isolated Ga⁰–Zr⁰ atom pair, lowest-energy state found, zero impact parameter, as a function of c.m. collision energy by scalar-relativistic LDA (remark: not checked against measurements) -> distance of closest approach r0 at E = 1000 eV 0.610 Å, distance of closest approach r0 at E = 3000 eV 0.4307 Å
an isolated pair of neutral Na and Pd atoms, lowest electronic state found, head-on collision, by centre-of-mass energy by scalar-relativistic MP2 (remark: not checked against measurements; less sure, as one determinant describes the pair poorly) -> distance of closest approach r0 at E = 300 eV 0.721 Å
isolated K⁰–Sb⁰ atom pair, lowest-energy state found, zero impact parameter, as a function of c.m. collision energy by scalar-relativistic MP2 (remark: not checked against measurements) -> distance of closest approach r0 at E = 1000 eV 0.602 Å, distance of closest approach r0 at E = 3000 eV 0.4074 Å
isolated Sr⁰–Te⁰ atom pair, lowest-energy state found, zero impact parameter, as a function of c.m. collision energy by scalar-relativistic r²SCAN (remark: not checked against measurements) -> distance of closest approach r0 at E = 1 eV 2.156 Å, distance of closest approach r0 at E = 3 eV 2.063 Å, distance of closest approach r0 at E = 10 eV 1.859 Å, distance of closest approach r0 at E = 30 eV 1.579 Å, distance of closest approach r0 at E = 100 eV 1.245 Å, distance of closest approach r0 at E = 300 eV 0.955 Å
isolated V⁰–Ba⁰ atom pair, lowest-energy state found, zero impact parameter, as a function of c.m. collision energy by scalar-relativistic Hartree-Fock (remark: not checked against measurements) -> distance of closest approach r0 at E = 3000 eV 0.4388 Å
isolated Mg⁰–Xe⁰ atom pair, lowest-energy state found, zero impact parameter, as a function of c.m. collision energy by scalar-relativistic ωB97M-V (remark: not checked against measurements) -> distance of closest approach r0 at E = 1000 eV 0.539 Å, distance of closest approach r0 at E = 3000 eV 0.3606 Å
isolated Ne⁰–Hf⁰ atom pair, lowest-energy state found, zero impact parameter, as a function of c.m. collision energy by scalar-relativistic r²SCAN (remark: not checked against measurements) -> distance of closest approach r0 at E = 1000 eV 0.507 Å, distance of closest approach r0 at E = 3000 eV 0.3475 Å
isolated Fe⁰–Ni⁰ atom pair, lowest-energy state found, zero impact parameter, as a function of c.m. collision energy by scalar-relativistic MP2 (remark: not checked against measurements; less sure, as one determinant describes the pair poorly) -> distance of closest approach r0 at E = 1000 eV 0.521 Å
isolated Ar⁰–Au⁰ atom pair, lowest-energy state found, zero impact parameter, as a function of c.m. collision energy by scalar-relativistic LDA (remark: not checked against measurements) -> distance of closest approach r0 at E = 1 eV 2.061 Å, distance of closest approach r0 at E = 3 eV 1.859 Å, distance of closest approach r0 at E = 10 eV 1.610 Å, distance of closest approach r0 at E = 30 eV 1.366 Å, distance of closest approach r0 at E = 100 eV 1.087 Å, distance of closest approach r0 at E = 300 eV 0.851 Å
isolated S⁰–Hg⁰ atom pair, lowest-energy state found, zero impact parameter, as a function of c.m. collision energy by scalar-relativistic LDA (remark: not checked against measurements) -> distance of closest approach r0 at E = 1000 eV 0.603 Å, distance of closest approach r0 at E = 3000 eV 0.4227 Å
an isolated pair of neutral Li and Si atoms, lowest electronic state found, head-on collision, by centre-of-mass energy by scalar-relativistic MP2 (remark: not checked against measurements) -> distance of closest approach r0 at E = 1 eV 1.624 Å, distance of closest approach r0 at E = 3 eV 1.480 Å, distance of closest approach r0 at E = 10 eV 1.153 Å, distance of closest approach r0 at E = 30 eV 0.837 Å, distance of closest approach r0 at E = 100 eV 0.582 Å, distance of closest approach r0 at E = 300 eV 0.3865 Å
isolated Pd⁰–Cd⁰ atom pair, lowest-energy state found, zero impact parameter, as a function of c.m. collision energy by scalar-relativistic LDA (remark: not checked against measurements) -> distance of closest approach r0 at E = 1000 eV 0.703 Å, distance of closest approach r0 at E = 3000 eV 0.508 Å
an isolated pair of neutral Sn and Ba atoms, lowest electronic state found, head-on collision, by centre-of-mass energy by scalar-relativistic CCSD(T) (remark: not checked against measurements) -> distance of closest approach r0 at E = 1 eV 2.419 Å, distance of closest approach r0 at E = 3 eV 2.216 Å, distance of closest approach r0 at E = 10 eV 1.932 Å, distance of closest approach r0 at E = 30 eV 1.637 Å, distance of closest approach r0 at E = 100 eV 1.297 Å, distance of closest approach r0 at E = 300 eV 1.015 Å
isolated Mo⁰–Bi⁰ atom pair, lowest-energy state found, zero impact parameter, as a function of c.m. collision energy by scalar-relativistic PBE0 (remark: not checked against measurements; lacks spin-orbit coupling, which matters here) -> distance of closest approach r0 at E = 1 eV 2.113 Å, distance of closest approach r0 at E = 3 eV 2.011 Å, distance of closest approach r0 at E = 10 eV 1.820 Å, distance of closest approach r0 at E = 30 eV 1.582 Å, distance of closest approach r0 at E = 100 eV 1.274 Å
isolated Sc⁰–Ag⁰ atom pair, lowest-energy state found, zero impact parameter, as a function of c.m. collision energy by scalar-relativistic CCSD(T) (remark: not checked against measurements) -> distance of closest approach r0 at E = 1 eV 2.010 Å, distance of closest approach r0 at E = 3 eV 1.848 Å, distance of closest approach r0 at E = 10 eV 1.593 Å, distance of closest approach r0 at E = 30 eV 1.336 Å, distance of closest approach r0 at E = 100 eV 1.052 Å, distance of closest approach r0 at E = 300 eV 0.816 Å
isolated B⁰–Cr⁰ atom pair, lowest-energy state found, zero impact parameter, as a function of c.m. collision energy by scalar-relativistic LDA (remark: not checked against measurements) -> distance of closest approach r0 at E = 1 eV 1.309 Å, distance of closest approach r0 at E = 3 eV 1.227 Å, distance of closest approach r0 at E = 10 eV 1.067 Å, distance of closest approach r0 at E = 30 eV 0.885 Å, distance of closest approach r0 at E = 100 eV 0.683 Å, distance of closest approach r0 at E = 300 eV 0.4951 Å